KScTi2O6 (Fm-3m) was studied in r2SCAN meta-GGA, where its volume equals 11.3 Å³ per atom. Within r2SCAN meta-GGA, TiGeSi (F222, #22) is found to have a volume of 14.9 Å³ per atom. Within DFT (PBE), GeSb2Te4 (I-4m2, #119) (at 2 GPa) is found to have a volume of 30.8 Å³ per atom. Within SevenNet-l3i5 (machine-learned potential), SnSi2Ge3 (Imm2, #44) is found to have a volume of 24.0 Å³ per atom. NiCdO2 (P3m1, #156) was studied in DFT-LDA, where its volume equals 12.8 Å³ per atom. PVSe2Te2 (P2/m, #10) was studied in PBE+D3(BJ), where its volume equals 22.4 Å³ per atom. MgSnO2 (Pm) was studied in PBE+D3(BJ), where its volume equals 15.8 Å³ per atom. Within r2SCAN meta-GGA, La2CaS4 (I-42d, #122) is found to have a volume of 23.6 Å³ per atom.